Calculations on Mn substituting for Si at the Σ11 (113)[1-10] symmetric tilt grain boundary in fluorite NiSi2 (most stable site, one solute atom per 0.72 nm²) with DFT (r2SCAN) yield a distance between the manganese solute and its closest silicon neighbor of 2.38 angstrom, a distance between the manganese solute and its closest nickel neighbor of 2.52 angstrom, a net Bader charge of the Mn solute of 0.76 e, a Hirshfeld magnetic moment on the Mn solute atom of 3.53 μ_B and an atomic volume of the Mn solute (Voronoi) of 15.1 Å3.

With DFT (r2SCAN), we obtain for substitutional Mn on an Si site at the coincidence interface between tetragonal MoSi2(110) and Si-terminated cubic 3C-SiC(111) (site of lowest segregation energy, one solute atom per 0.71 nm², near-coincidence match of 4:9 surface cells, in-plane rotation 0.1°, misfit accommodated by straining SiC -2% and -2.3%) (remark: an idealized interface, with no sites tried inside the SiC) a distance between the manganese solute and its closest silicon neighbor of 2.57 angstrom, a distance between the manganese solute and its closest carbon neighbor of 2.60 angstrom, a distance between the manganese solute and its closest molybdenum neighbor of 2.66 angstrom, a net Bader charge of the Mn solute of 0.59 e, a Hirshfeld magnetic moment on the Mn solute atom of 3.34 μ_B and an atomic volume of the Mn solute (Voronoi) of 14.2 Å3.